DFT results

formula & symmetry & system & method & remark & result \\
\hline
monoclinic Ge$_{3}$Se$_{3}$SnTe & Pm & -1.2% (001) biaxial strain & rev-vdW-DF2 & - & energy relative to the unstrained cell 1.883 meV/atom; mean in-plane stress, positive in tension -0.913 GPa \\
cubic AuMgY$_{2}$ & Fm$\bar{3}$m & -1% (111) biaxial strain & PET-OMat-S (machine-learned potential) & - & energy relative to the unstrained cell 1.744 meV/atom; mean in-plane stress, positive in tension -1.116 GPa \\
orthorhombic AgC$_{4}$N$_{3}$ (silver tricyanomethanide) & Ima2 & +0.8% (010) biaxial strain & r2SCAN+D3(BJ) & - & energy relative to the unstrained cell 0.405 meV/atom; mean in-plane stress, positive in tension 0.590 GPa \\
TaZn7 & Fm-3m & -1.5% uniaxial strain along [111] & r2SCAN & doubtful & energy relative to the unstrained cell 1.699 meV/atom \\
Rh4CuAl5 & P4/mmm & -1.2% biaxial strain in the (001) plane & r2SCAN & - & energy relative to the unstrained cell 4.172 meV/atom; mean in-plane stress, positive in tension -4.234 GPa \\
orthorhombic Ag$_{2}$CuF$_{4}$ & Cmce & +1% (001) biaxial strain & SevenNet-0 (machine-learned potential) & doubtful: it relaxed to a cell whose proportions differ from the given one's by over 8% & energy relative to the unstrained cell 0.348 meV/atom; mean in-plane stress, positive in tension 0.366 GPa \\
cubic InNb$_{15}$ & Pm$\bar{3}$m & under +1.5% shear between [001] and [110] & PET-OMat-S (machine-learned potential) & - & energy relative to the unstrained cell 0.080 meV/atom; shear stress 0.126 GPa \\
stannite-type CuInMn$_{2}$Se$_{4}$ & - & -0.5% axial strain in the [110] direction & MACE-MPA-0 (machine-learned potential) & - & energy relative to the unstrained cell 0.080 meV/atom; uniaxial stress, positive in tension -0.199 GPa \\